Relaxed structures from a DFT study of the reaction Si* + 2 B(CH3)3(g) → [2 B in Si's place, with 2 CH3 adsorbed]* + Si(CH3)4(g) at a top Si atom (originally bonded to 4 O) on amorphous SiO2 with 1.4 free OH per nm²

They can include metastable forms and reference structures, such as a clean host or a free molecule. Learned potentials proposed many of the starting structures, and made any amorphous part.

A slab (B2C2H14O58Si28), relaxed in r2SCAN+rVV10 with the first 34 atoms held:
104
Lattice="12.0481 0 0 -0.1842 12.0409 0 0 0 30" pbc="T T F"
H 6.495 8.504 6
H 1.397 2.37 6.221
H 5.891 4.253 6.189
H 11.44 11.547 6.235
O 0.269 11.591 6.618
O 0.771 2.226 6.933
O 8.161 3.645 7.092
H 10.633 4.226 7.212
Si 6.606 3.958 7.436
Si 6.571 8.685 7.449
Si 0.771 0.764 7.654
O 7.192 10.182 7.744
H 2.94 4.14 7.884
Si 9.444 3.98 8.027
O 5.941 2.668 8.148
O 7.549 7.546 8.092
O 5.076 8.57 8.086
O 2.237 0.405 8.21
O 6.488 5.182 8.481
O 9.145 0.083 8.704
O 11.695 0.874 8.784
O 9.067 5.368 8.81
O 3.884 10.753 8.875
O 9.703 2.679 8.951
Si 7.654 6.183 8.968
Si 7.948 10.878 9.001
Si 3.326 0.06 9.346
Si 10.2 1.178 9.301
Si 4.285 9.267 9.312
O 8.806 9.659 9.647
O 2.968 8.441 9.835
O 6.863 11.426 10.101
O 5.329 9.28 10.562
O 2.308 11.819 10.685
Si 3.034 4.288 9.375
O 4.466 1.141 9.634
Si 5.359 2.463 9.622
O 3.074 5.88 9.558
O 4.414 3.699 10.022
O 1.816 3.639 10.236
O 6.681 2.342 10.542
O 7.338 6.416 10.54
Si 2.886 7.047 10.632
O 10.344 1.045 10.882
Si 9.112 9.453 11.265
O 1.472 6.92 11.366
O 9.074 3.19 11.605
O 11.732 3.163 11.66
O 4.15 7.092 11.657
O 10.555 10.024 11.688
Si 7.041 11.534 11.702
Si 7.661 2.454 11.788
Si 1.284 3.345 11.752
O 8.989 7.914 11.803
Si 10.424 2.295 11.928
Si 5.037 8.426 11.933
Si 7.658 6.974 12.02
O 7.964 10.277 12.073
Si 1.97 0.288 12.151
O 8.112 0.855 12.185
O 1.949 1.929 12.243
O 6.447 7.937 12.541
O 0.296 11.776 12.487
O 11.356 6.009 12.639
H 10.783 6.782 12.609
O 5.72 11.791 12.591
O 1.539 4.664 12.703
Si 0.907 6.197 12.714
O 4.236 9.381 12.925
O 6.84 3.018 13.016
Si 11.222 10.719 13.016
O 7.809 5.829 13.148
O 2.824 11.698 13.226
O 10.309 1.635 13.364
O -0.058 9.532 13.819
Si 9.095 0.59 13.941
O 1.336 7.217 13.918
Si 3.552 10.434 13.938
O 9.996 11.346 13.909
Si 5.959 11.997 14.249
O 7.548 11.643 14.391
Si 7.081 2.628 14.586
H 5.947 7.288 14.636
Si 1.078 8.676 14.62
Si 7.395 5.614 14.745
O 2.442 9.564 14.724
O 5.926 1.479 14.824
O 8.49 1.877 14.842
O 4.784 11.037 14.848
O 6.042 6.438 15.072
H 8.173 9.067 15.061
O 7.069 4.093 15.255
O 8.707 6.1 15.554
B 9.241 7.32 15.868
O 10.604 7.372 15.942
C 8.363 8.609 16.042
O 0.615 8.468 16.152
H 7.388 8.4 16.486
H 8.861 9.383 16.629
B 11.504 8.029 16.734
C 11.286 8.263 18.265
H 11.304 9.333 18.489
H 10.354 7.846 18.647
H 0.066 7.83 18.831

A slab (B2C2H14O58Si28), relaxed in r2SCAN+rVV10 with the first 34 atoms held:
104
Lattice="12.0481 0 0 -0.1842 12.0409 0 0 0 30" pbc="T T F"
H 6.495 8.504 6
H 1.397 2.37 6.221
H 5.891 4.253 6.189
H 11.44 11.547 6.235
O 0.269 11.591 6.618
O 0.771 2.226 6.933
O 8.161 3.645 7.092
H 10.633 4.226 7.212
Si 6.606 3.958 7.436
Si 6.571 8.685 7.449
Si 0.771 0.764 7.654
O 7.192 10.182 7.744
H 2.94 4.14 7.884
Si 9.444 3.98 8.027
O 5.941 2.668 8.148
O 7.549 7.546 8.092
O 5.076 8.57 8.086
O 2.237 0.405 8.21
O 6.488 5.182 8.481
O 9.145 0.083 8.704
O 11.695 0.874 8.784
O 9.067 5.368 8.81
O 3.884 10.753 8.875
O 9.703 2.679 8.951
Si 7.654 6.183 8.968
Si 7.948 10.878 9.001
Si 3.326 0.06 9.346
Si 10.2 1.178 9.301
Si 4.285 9.267 9.312
O 8.806 9.659 9.647
O 2.968 8.441 9.835
O 6.863 11.426 10.101
O 5.329 9.28 10.562
O 2.308 11.819 10.685
Si 3.03 4.288 9.375
O 4.468 1.14 9.637
Si 5.36 2.463 9.622
O 3.067 5.877 9.567
O 4.406 3.694 10.025
O 1.804 3.633 10.23
O 6.689 2.356 10.539
O 7.341 6.386 10.543
Si 2.884 7.051 10.638
O 10.377 1.064 10.882
Si 9.117 9.446 11.263
O 1.465 6.906 11.371
O 9.088 3.2 11.616
O 11.722 3.235 11.712
O 4.141 7.096 11.668
O 10.558 10.028 11.684
Si 7.051 11.535 11.701
Si 7.67 2.458 11.785
Si 1.3 3.349 11.757
O 8.975 7.915 11.77
Si 10.437 2.297 11.937
Si 5.038 8.428 11.942
Si 7.654 6.988 12.014
O 7.983 10.291 12.076
Si 1.967 0.278 12.152
O 8.126 0.863 12.174
O 1.929 1.922 12.24
H 10.953 5.373 12.33
O 6.456 7.957 12.51
O 0.294 11.77 12.485
O 5.732 11.802 12.589
O 1.603 4.661 12.702
Si 0.945 6.194 12.74
O 11.384 6.096 12.794
O 4.218 9.398 12.905
O 6.849 3.02 13.015
Si 11.224 10.707 13.014
O 7.796 5.84 13.152
O 2.82 11.704 13.235
O 10.324 1.639 13.371
O -0.049 9.536 13.83
Si 9.105 0.588 13.942
O 1.376 7.22 13.93
Si 3.554 10.435 13.939
O 10.005 11.351 13.91
Si 5.965 11.996 14.246
O 7.556 11.653 14.39
Si 7.089 2.624 14.583
Si 1.084 8.678 14.625
H 8.329 8.936 14.646
Si 7.39 5.618 14.738
O 2.447 9.57 14.739
O 5.933 1.479 14.825
O 8.502 1.883 14.839
O 4.787 11.044 14.845
O 6.051 6.495 15.006
O 7.055 4.089 15.255
H 5.41 6.14 15.624
O 8.689 6.089 15.572
C 8.485 8.655 15.695
B 9.285 7.309 15.782
O 10.625 7.287 16.027
H 7.485 8.579 16.126
O 0.61 8.459 16.153
H 9.009 9.496 16.151
B 11.503 8.036 16.756
C 11.271 8.376 18.266
H 11.432 9.44 18.453
H 10.282 8.097 18.629
H -0.036 7.852 18.877

A slab (B2C2H14O58Si28), relaxed in r2SCAN+rVV10 with the first 34 atoms held:
104
Lattice="12.0481 0 0 -0.1842 12.0409 0 0 0 30" pbc="T T F"
H 6.495 8.504 6
H 1.397 2.37 6.221
H 5.891 4.253 6.189
H 11.44 11.547 6.235
O 0.269 11.591 6.618
O 0.771 2.226 6.933
O 8.161 3.645 7.092
H 10.633 4.226 7.212
Si 6.606 3.958 7.436
Si 6.571 8.685 7.449
Si 0.771 0.764 7.654
O 7.192 10.182 7.744
H 2.94 4.14 7.884
Si 9.444 3.98 8.027
O 5.941 2.668 8.148
O 7.549 7.546 8.092
O 5.076 8.57 8.086
O 2.237 0.405 8.21
O 6.488 5.182 8.481
O 9.145 0.083 8.704
O 11.695 0.874 8.784
O 9.067 5.368 8.81
O 3.884 10.753 8.875
O 9.703 2.679 8.951
Si 7.654 6.183 8.968
Si 7.948 10.878 9.001
Si 3.326 0.06 9.346
Si 10.2 1.178 9.301
Si 4.285 9.267 9.312
O 8.806 9.659 9.647
O 2.968 8.441 9.835
O 6.863 11.426 10.101
O 5.329 9.28 10.562
O 2.308 11.819 10.685
Si 2.955 4.302 9.372
O 4.475 1.147 9.646
Si 5.327 2.51 9.627
O 3.002 5.89 9.589
O 4.325 3.707 9.998
O 1.73 3.654 10.238
O 7.327 6.395 10.535
O 6.578 2.616 10.638
Si 2.847 7.067 10.656
O 10.445 1.066 10.873
Si 9.112 9.479 11.287
O 1.428 6.937 11.402
O 9.121 3.227 11.568
O 4.101 7.13 11.701
Si 7.076 11.593 11.682
Si 7.693 2.49 11.771
O 11.741 3.184 11.85
Si 1.299 3.359 11.789
O 8.962 7.935 11.757
O 10.528 10.069 11.819
O 8.104 0.917 11.892
Si 10.419 2.288 11.927
Si 5.05 8.441 11.941
Si 7.676 6.968 12
O 7.96 10.309 12.081
Si 2.017 0.296 12.166
O 1.989 1.941 12.241
O 6.433 7.877 12.542
O 0.347 11.786 12.546
O 5.794 11.865 12.638
O 1.632 4.684 12.716
Si 1.031 6.232 12.814
O 4.309 9.432 12.943
O 11.482 6.196 13.011
O 7.848 5.793 13.115
Si 11.326 10.69 13.108
O 7.124 2.936 13.186
O 2.898 11.731 13.233
O 10.229 1.573 13.345
O 0.112 9.508 13.836
H 5.215 6.371 13.991
O 1.614 7.235 13.97
Si 3.66 10.494 13.966
B 10.7 6.124 14.145
Si 9.302 0.536 14.229
O 10.226 11.329 14.197
Si 6.267 0.003 14.271
O 7.699 11.687 14.325
H 10.268 3.985 14.481
O 10.017 7.263 14.47
Si 7.198 5.547 14.631
O 5.594 5.726 14.59
Si 1.246 8.683 14.693
Si 7.358 2.582 14.759
O 2.578 9.637 14.807
O 4.896 11.102 14.87
O 6.151 1.477 14.977
C 10.703 4.829 15.026
O 8.728 1.783 15.19
H 11.732 4.523 15.242
B 8.945 7.543 15.291
O 7.389 4.081 15.361
H 9.488 9.4 15.49
O 7.969 6.622 15.566
O 8.815 8.789 15.811
H 10.164 4.919 15.969
H 11.806 7.747 16.411
C 0.66 8.359 16.4
H 0.442 9.295 16.916
H 1.433 7.836 16.967

A slab (B2C2H14O58Si28), relaxed in r2SCAN+rVV10 with the first 34 atoms held:
104
Lattice="12.0481 0 0 -0.1842 12.0409 0 0 0 30" pbc="T T F"
H 6.495 8.504 6
H 1.397 2.37 6.221
H 5.891 4.253 6.189
H 11.44 11.547 6.235
O 0.269 11.591 6.618
O 0.771 2.226 6.933
O 8.161 3.645 7.092
H 10.633 4.226 7.212
Si 6.606 3.958 7.436
Si 6.571 8.685 7.449
Si 0.771 0.764 7.654
O 7.192 10.182 7.744
H 2.94 4.14 7.884
Si 9.444 3.98 8.027
O 5.941 2.668 8.148
O 7.549 7.546 8.092
O 5.076 8.57 8.086
O 2.237 0.405 8.21
O 6.488 5.182 8.481
O 9.145 0.083 8.704
O 11.695 0.874 8.784
O 9.067 5.368 8.81
O 3.884 10.753 8.875
O 9.703 2.679 8.951
Si 7.654 6.183 8.968
Si 7.948 10.878 9.001
Si 3.326 0.06 9.346
Si 10.2 1.178 9.301
Si 4.285 9.267 9.312
O 8.806 9.659 9.647
O 2.968 8.441 9.835
O 6.863 11.426 10.101
O 5.329 9.28 10.562
O 2.308 11.819 10.685
Si 3.045 4.286 9.371
O 4.468 1.142 9.636
Si 5.369 2.46 9.626
O 3.077 5.877 9.573
O 4.423 3.7 10.025
O 1.82 3.621 10.209
O 6.701 2.347 10.537
O 7.329 6.416 10.536
Si 2.844 7.05 10.632
O 10.373 1.065 10.883
O 1.397 6.874 11.327
Si 9.119 9.451 11.266
O 9.103 3.209 11.595
O 11.776 3.197 11.712
Si 1.342 3.347 11.746
O 4.089 7.111 11.694
O 10.562 10.038 11.67
Si 7.059 11.543 11.701
Si 7.686 2.469 11.781
O 8.967 7.924 11.789
Si 10.459 2.314 11.919
Si 5.01 8.449 11.943
Si 7.646 6.993 12.018
Si 1.981 0.297 12.149
O 7.981 10.292 12.074
O 8.138 0.869 12.181
O 2.002 1.937 12.237
O 0.281 11.843 12.444
O 6.415 7.943 12.522
O 5.737 11.799 12.586
O 1.695 4.666 12.669
Si 1.014 6.181 12.753
O 4.186 9.407 12.911
O 6.863 3.028 13.008
O 11.487 5.906 13.007
Si 11.243 10.75 12.978
O 7.752 5.852 13.158
O 2.799 11.696 13.249
H 4.908 5.916 13.253
O 10.319 1.701 13.377
O 0.047 9.6 13.746
Si 9.104 0.616 13.932
O 1.527 7.273 13.855
O 10.024 11.391 13.876
Si 3.551 10.449 13.967
O 5.231 5.535 14.074
B 10.832 5.964 14.229
Si 5.977 12 14.244
H 10.205 4.08 14.262
O 7.57 11.66 14.387
Si 6.796 5.57 14.518
Si 7.07 2.641 14.589
Si 1.121 8.702 14.576
O 5.929 1.477 14.809
O 8.492 1.903 14.838
O 10.171 4.906 14.758
O 2.466 9.594 14.813
O 4.804 11.043 14.846
O 10.895 7.126 14.942
O 7.015 4.097 15.262
H 7.084 7.85 15.366
C 7.214 6.843 15.769
O 0.484 8.364 16.038
H 8.256 6.727 16.073
B 11.418 7.566 16.145
H 6.583 6.74 16.652
C 10.779 7.224 17.521
H 10.445 6.185 17.558
H 9.881 7.835 17.658
H 11.444 7.426 18.359
